1. Q³ α-cristobalite SiO₂(101) surface (4.9 SiOH nm⁻²), band of the O-H stretch of OH bonded to Al (2 modes per cell) at the reacting site before the step Al-O-H* + HfCl4 → Al-O-HfCl3* + HCl (earlier: AlMe3 monomer binds at O-H and loses Me as CH4, then H2O replaces the grafted group's Me with OH, releasing CH4 (twice)), cell area 1.6 nm²: r2SCAN+rVV10 (remark: not checked against measurements) integrated IR absorption intensity per cell, polarised along the surface normal 52 km/mol
2. otherwise H-passivated (111) surface of Si, band of the Si-Cl stretch of Cl bonded to Si (2 modes per cell) at the reacting site after the step SiH2Cl2(g) → SiH2Cl* + Cl* (at two neighbouring top atoms (bare Si and bare Si)), cell area 1.2 nm²: GGA-PBEsol (remark: not checked against measurements; the product may have lower forms) integrated IR absorption intensity per cell, polarised along the surface normal 26 km/mol
3. β-Si₃N₄(0001) with 6.0 NH₂/nm² and 6.0 NH/nm², band of the Si-N stretch of NH2 bonded to Ru and Si (one mode per cell) at the reacting site after the step Ru(chd)(CO)3 → Ru(chd)(CO)2* + CO (chd = 1,3-cyclohexadiene), cell area 1.5 nm²: r2SCAN+rVV10 (remark: not checked against measurements; the product may have lower forms) integrated IR absorption intensity per cell, polarised along the surface normal 43 km/mol
4. amorphous InGaZnO4 with 6.9 OH per nm², band of the Mo-O stretch of O bonded to Mo (the lower in wavenumber of 2 such; one mode per cell) at the reacting site after the step O-H* + O-MoO2Cl* → (O)2MoO2* + HCl (earlier: MoO2Cl2 binds at O-H and loses Cl as HCl), 1.2 nm² cell: GGA-PBEsol (remark: not checked against measurements; one small patch, and a learned potential made the glass; the product may have lower forms; rough, from few k-points) in-plane infrared intensity I_x + I_y per cell 240 km/mol